DFT results

La2Pt2Au (P4/mbm, #127), (100) facet, 11.5 Å thick layer
functional: HSE
calculated energy band gap: 0.00 eV